Computed values

Formula & Symmetry & Case & Functional & Remark & Effective mass of electrons [mₑ] \\
\hline
ordered Mg$_{0.5}$Zn$_{0.5}$Ge$_{0.5}$Si$_{0.5}$As$_2$ & I$\bar{4}$, tetragonal & - & HSE06 & - & 0.10 \\
RbLi2InCl6 & R-3 & - & r²SCAN+rVV10 & - & 0.83 \\
TlHfSe$_2$Cl & P2$_1$/m, monoclinic & - & N12 & - & 0.76 \\
SnGeSiO6 & P312 & - & r²SCAN & - & 0.28 \\
AgP$_2$BiSe$_6$ & R$\bar{3}$, rhombohedral & sheet, 2-layer-thick film & r²SCAN+rVV10 & doubtful & 0.22 \\
LuClBr$_2$ & C2/m, monoclinic & - & r²SCAN+D3(BJ) & doubtful & 1.16 \\
ordered Cd$_{0.8}$Hg$_{0.2}$S$_{0.8}$Se$_{0.2}$ & Imm2, orthorhombic & - & HISS & - & 0.15 \\
Ga$_2$ScAlO$_6$ & R3, rhombohedral & - & PBEsol & - & 0.37 \\
Bi$_2$SSeI$_2$ & Pm, monoclinic & sheet, 1 layer thick & LDA & - & 0.25 \\
KLaSSe & R3m, rhombohedral & - & LDA & - & 0.67 \\
ordered MgZr$_{0.75}$Ti$_{0.25}$O$_3$ & P$\bar{1}$, triclinic & - & rSCAN & - & 1.32 \\
Sn$_3$Se$_4$S$_2$ & Cm, monoclinic & - & r²SCAN+D3(BJ) & - & 0.53 \\
BaGaAlSe$_4$ & P4/nbm, tetragonal & - & r²SCAN & - & 0.34 \\
ZnIn$_2$SeS$_3$ & Cm, monoclinic & - & PBEsol & - & 0.16 \\
Ti3Fe5RuSi3 & Imm2 & - & r²SCAN+rVV10 & doubtful & 2.08 \\
Lu$_3$TeSe$_2$H$_3$ & R32, rhombohedral & - & SCAN+rVV10 & - & 0.24 \\
CsMgP & P4/nmm & - & TASK & - & 0.44 \\
UO$_2$F$_2$ & R$\bar{3}$m, rhombohedral & - & HSE06+D3(BJ) & doubtful & 7.52 \\
ZrSe$_2$Br$_2$ & P$\bar{1}$, triclinic & - & HSEsol & doubtful & 1.91 \\
LiCrBr$_4$ & P2/m, monoclinic & - & HISS & doubtful & 1.05 \\
PbCdSn$_2$Se$_4$ & C2/m, monoclinic & - & MS-PBEl & - & 0.18 \\
Na3Tl2Br5 & C2/m & - & mBEEF & doubtful & 0.91 \\
Hf$_2$ZrSnS$_8$ & Pm, monoclinic & - & TM & - & 0.44 \\
K$_2$PbW$_2$O$_8$ & R$\bar{3}$m, rhombohedral & - & r²SCAN & - & 1.59 \\
GaSF & P3m1, trigonal & - & rVV10 & - & 0.26 \\
Ga$_4$B$_2$N$_4$AsP & Cm, monoclinic & - & r²SCAN & - & 0.23 \\
YGaI$_4$ & C2/m, monoclinic & sheet, 2-layer-thick film & rVV10 & doubtful: the result may have an error that comes from the set-up or the analysis & 0.63 \\
WMo$_2$S$_5$Te & Cm, monoclinic & - & HSE12s & - & 0.60 \\
alpha-CaF$_2$ & - & - & r²SCAN & - & 0.56 \\
RhTeBr & P2$_1$/m, monoclinic & sheet, 4-layer-thick film & r²SCAN+D3(BJ) & - & 0.27 \\
chalcopyrite CdSiAs2 & I-42d & - & r²SCAN & - & 0.08 \\
Cu3InTiSe4 & P-43m & - & SCAN & - & 1.11 \\